Computed values

With r2SCAN, we obtain for Hf2WIn [P4/mmm, tetragonal] a N(EF) of 0.46 per eV per atom.